Computed values

Q: What does r²SCAN give for TiNbPd4 (Pmmm, No. 47)?
A: The avg. Bader charge (Ti) is 1.47 e, the avg. Bader charge (Nb) is 1.29 e and the avg. Bader charge (Pd) is -0.69 e.